DFT results

RbLi2InBr6 [R-3] by r²SCAN+rVV10 → occupied Br 4p band centre relative to the VBM -1.12 eV